First-principles data

## marcasite-type RuTe2 (space group Pnnm), (010) surface, 9.6 Å film
DFT-PBE results
WF: 4.64 eV